First-principles data

Within SevenNet-l3i5 (machine-learned potential), neutral Si on the C site (site 1 of 2) in SiC (P-6m2) (36-atom supercell, Si-rich conditions) (remark: doubtful: it includes the strain energy of another functional's geometry) is found to have an E_f of 1.47 eV. Within MACE-MPA-0+D3(BJ) (machine-learned potential), a neutral O vacancy (site 1 of 2) in Na2CO3 (P-1) (36-atom cell, from the pure elements) is found to have an E_f of 5.01 eV. A neutral W vacancy (next to 3 S and 3 Se) in ordered WS0.5Se1.5 (P3m1) (24-atom cell, chemical potentials of the pure elements) was studied in MACE-MPA-0+D3(BJ) (machine-learned potential), where its E_f equals 3.60 eV. Within DFT-LDA, a neutral V vacancy in VMoB4 (Pmmm) (24-atom cell, from the pure elements) (remark: doubtful: it includes the strain energy of another functional's geometry) is found to have an E_f of 1.96 eV.